Simulation summary

| Formula | Space group | Case | Functional | Remark | Surface energy [J/m2] |
|---|---|---|---|---|---|
| monoclinic Pd4AgSn | C2/m, No. 12 | (100)-oriented surface, 16.8 Å slab | PBEsol | - | 1.66 |
| Po | R-3m | (10-10) surface, 12.4 Å film | LDA | doubtful | 0.40 |
| tetragonal PtNi2Ga | I-4m2, No. 119 | (100)-oriented surface, 5.6 Å slab | optB88-vdW | doubtful: it includes the strain energy of another functional's geometry | 2.09 |
| La6ZnBi2 | P-62m | (10-10) surface, 22.4 Å film | LDA | doubtful: it includes the strain energy of another functional's geometry | 0.91 |
| orthorhombic CrRh2 | Cmcm, No. 63 | (001)-oriented surface, 10.5 Å slab | HSE06 | doubtful: it includes the strain energy of another functional's geometry | 2.52 |
| tetragonal Sc5RhGa4 | P4/mmm, No. 123 | (110)-oriented surface, 9.3 Å slab | WC | doubtful: it includes the strain energy of another functional's geometry | 1.46 |
| orthorhombic Ta3Al | Cmcm, No. 63 | (010)-oriented surface, 4.7 Å slab | PET-MAD-S 1.6 (machine-learned potential) | - | 2.40 |
| trigonal Hf2Ta2CN3 | P-3m1, No. 164 | (11-20)-oriented surface, 4.6 Å slab | HSE06 | doubtful: it includes the strain energy of another functional's geometry | 2.86 |
| MgYPt2 | Fm-3m | (110) surface, 7.0 Å film | mBEEF | doubtful: it includes the strain energy of another functional's geometry | 1.08 |
| tetragonal VCuAl | P4/nmm, No. 129 | (100)-oriented surface, 7.6 Å slab | HSE06 | doubtful: it includes the strain energy of another functional's geometry | 2.12 |
| tetragonal Ca4Mg | P-421c, No. 114 | (001)-oriented surface, 15.4 Å slab | PBEsol | - | 0.63 |
| tetragonal Ba5Sr4Mg | P4/mmm, No. 123 | (110)-oriented surface, 9.2 Å slab | MACE-MPA-0 (machine-learned potential) | - | 0.28 |
| Ca4BiTe2Br | I4/mmm | (100) surface, 9.4 Å film | PBEsol | - | 0.37 |
| CdGaAsS | R3m | (11-20) surface, 8.1 Å film | MS-B86bl | doubtful: it includes the strain energy of another functional's geometry | 0.37 |
| rhombohedral rubidium hexafluororuthenate(V) (RbRuF6) | R-3m, No. 166 | (11-20)-oriented surface, 3.9 Å slab | PBEsol | - | 0.08 |
| orthorhombic zinc metatitanate (ZnTiO3) | Cmc21, No. 36 | (010)-oriented surface, 20.5 Å slab | PBEsol | - | 0.51 |
| tetragonal NiCu3 | I4/mmm, No. 139 | (100)-oriented surface, 8.9 Å slab | WC | doubtful: it includes the strain energy of another functional's geometry | 2.33 |
| monoclinic Y6BiSe5 | C2/m, No. 12 | (010)-oriented surface, 6.1 Å slab | HSE06 | doubtful: it includes the strain energy of another functional's geometry | 0.91 |
| monoclinic Hf5Zr2N2 | C2/m, No. 12 | (010)-oriented surface, 8.8 Å slab | HSE06 | doubtful: it includes the strain energy of another functional's geometry | 1.62 |
| L21 YCu2In | - | (110)-oriented surface, 6.9 Å slab | r2SCAN+SOC | doubtful: it includes the strain energy of another functional's geometry | 1.31 |
| trigonal AgMnSe2 | P-3m1, No. 164 | (11-20)-oriented surface, 3.8 Å slab | CHGNet 0.3.0 (machine-learned potential) | - | 0.07 |
| ZrIrSi | Pnma | (100) surface, 6.5 Å film | vdW-DF2 | doubtful: it includes the strain energy of another functional's geometry | 2.29 |
| hexagonal YbCuBi | P63mc, No. 186 | (10-10)-oriented surface, 11.9 Å slab | PBEsol | - | 1.08 |
| C40 TaSi2 | P6422 | (11-20) surface, 5.6 Å film | r2SCAN | - | 2.43 |
| Cd2SnSiAs4 | I-4 | (100) surface, 9.0 Å film | PET-OMat-S (machine-learned potential) | - | 0.56 |
| orthorhombic Si4C3Ge | Pmc21, No. 26 | (110)-oriented surface, 8.6 Å slab | PBEsol+D3(BJ) | doubtful: it includes the strain energy of another functional's geometry | 2.07 |
| monoclinic Ni5O8 | C2/m, No. 12 | (100)-oriented surface, 4.5 Å slab | PET-OMat-S (machine-learned potential) | not the ground state | 0.81 |
| orthorhombic WCrB | Immm, No. 71 | (100)-oriented surface, 9.1 Å slab | optB86b-vdW | doubtful: it includes the strain energy of another functional's geometry | 4.33 |
| rhombohedral ScIn3GaN5 | R3m, No. 160 | (11-20)-oriented surface, 6.9 Å slab | AM05 | doubtful: it includes the strain energy of another functional's geometry | 1.42 |
| Ti2PtAgAl2 | P-6m2 | (11-20) surface, 8.8 Å film | r2SCAN+SOC | doubtful: it includes the strain energy of another functional's geometry | 1.75 |
| trigonal Y2ZrRh3 | P-3m1, No. 164 | (10-10)-oriented surface, 8.2 Å slab | PBEsol | - | 1.47 |
| tetragonal Ag4Al | I4/m, No. 87 | (100)-oriented surface, 9.5 Å slab | PBEsol | - | 1.30 |